Simulation summary

Al10PdLa2 in I4/mmm was studied in r2SCAN, where its Drude plasma frequency equals 3.32 eV, its root-mean-square Fermi velocity equals 6.25 ×10⁵ m/s, its product of electrical resistivity ρ and carrier mean free path λ equals 30.0 ×10⁻¹⁶ Ω m², its ωp,min equals 2.02 eV, its maximum Drude plasma frequency equals 3.80 eV and its product of resistivity and electron mean free path along the most favourable axis equals 23.6 ×10⁻¹⁶ Ω m².
Within r2SCAN, CoGe2 in C2/m is found to have an elastic tensor component C11 of 260 GPa, an elastic tensor component C12 of 122 GPa, an elastic tensor component C13 of 78.9 GPa, an elastic tensor component C22 of 159 GPa, an elastic tensor component C23 of 112 GPa and an elastic tensor component C33 of 206 GPa.
PuSc2Tl3Te6 in C2/m was studied in r²SCAN+rVV10, where its E_form equals -1.06 eV per atom.
Within r²SCAN+rVV10, MnLa7Cl12 in R-3 is found to have a m*_DOS (electrons) of 6.9 m_0, an effective density of states at the conduction band edge at 300 K of 4.5e+20 per cm³, an energy separation to the next conduction band of the same spin of 0.09 eV, a hole effective mass mh* of 13 m_0, a valence-band density-of-states effective mass of 7.0 m_0 and an effective density of states in the valence band at 300 K of 4.7e+20 per cm³.
Mn(SO4)F in P-1 was studied in r²SCAN+U, where its elastic tensor component C44 equals 35.3 GPa, its elastic tensor component C55 equals 45.4 GPa, its elastic tensor component C66 equals 17.1 GPa, its elastic tensor component C14 equals -4.6 GPa, its elastic tensor component C15 equals -21.7 GPa and its elastic tensor component C16 equals 19.1 GPa.
Within r2SCAN, Sn3Cu5Ca4 in Cm is found to have an average Bader charge of Ca of 1.37 e, an average Bader charge of Cu of -0.61 e and an average Bader charge of Sn of -0.81 e.
VCdRb2Cl6 in Fm-3m was studied in HSE06, where its max. abs. magnetic moment per V atom (within atomic spheres) equals 2.50 μ_B.
Y2MgAu4In in P4/mmm was studied in r2SCAN, where its average QTAIM atomic volume of Y equals 14.5 Å³, its average QTAIM atomic volume of Mg equals 6.4 Å³, its average QTAIM atomic volume of Au equals 27.7 Å³ and its average QTAIM atomic volume of In equals 19.9 Å³.
Within r2SCAN, TiMnZnS4 in Imma is found to have a net spin moment of 0.00 μB per atom.
Within r2SCAN, Ni2Rh9Ir in P4/mmm is found to have a volume of 13.4 Å³/atom.
Within r²SCAN+rVV10, SnNb2Te4 in P21/c is found to have an elastic tensor component C11 of 132 GPa, an elastic tensor component C12 of 35.7 GPa, an elastic tensor component C13 of 10.1 GPa, an elastic tensor component C22 of 141 GPa, an elastic tensor component C23 of 11.9 GPa and an elastic tensor component C33 of 33.0 GPa.
Within r²SCAN+rVV10, LiC12 in P6/mmm is found to have a K0 of 168 GPa.
Within r²SCAN+rVV10, TeClF3 in P41 is found to have a ΔE_hull of 50 meV/atom, an atomization energy per atom of 3.15 eV per atom, a density ρ of 3.35 g cm⁻³ and a heat of formation with spin-orbit effects included of -1.841 eV per atom.
Within r2SCAN, TaGdC2 in R-3m is found to have a magnitude of the Gd spin magnetic moment with spin-orbit coupling of 6.89 μ_B.
CeCs2F6 in P-3m1 was studied in r2SCAN, where its E_form equals -3.62 eV per atom.
Within r2SCAN, Sn4Zn3RhSr2 in P-4m2 is found to have an average Bader charge of Sr of 1.40 e, an average Bader charge of Rh of -0.91 e, an average Bader charge of Zn of -0.17 e and an average Bader charge of Sn of -0.35 e.